* orthorhombic AuSn2Sb2 [#21], uniaxial strain ∥ [100]: -2.25%: r²SCAN calculated band-gap energy 0.00 eV